Simulation summary

near-interface Ga dangling bond backed by three N, HfO2 on GaN(0001), 0.7 Å into the GaN from interface 1, the Ga face, (0001), of GaN against HfO2, total charge 0, reaction: Ga-H + H′2 → Ga-H′ + HH′ | HISS (remark: one path at one site in one model; not checked against measurements) | energy of the initial state relative to the neutral passivated site alone and H2 in the gas 0.48 eV | energy of the transition state relative to the neutral passivated site alone and H2 in the gas 2.05 eV | energy of the final state relative to the neutral passivated site alone and H2 in the gas 0.48 eV